DFT results

HISS gives Co5RuGe2Si (Amm2) a magnetic moment of 0.9 μB/atom. rVV10 predicts that plutonium triiodide (Cmcm) has a magnetic moment of 1.2 μB/atom. HSE03 predicts that the (110) surface of ScTi4In5 (P4/mmm) (film thickness 8.5 Å) (remark: doubtful) has a magnetic moment of 0.5 μB/atom. r2SCAN predicts that the (11-20) surface of LaIrCoO6 (P312) (film thickness 7.6 Å) (remark: doubtful: the run may have ended in a false, metastable or unconverged electronic or spin state) has a magnetic moment of 0.3 μB/atom.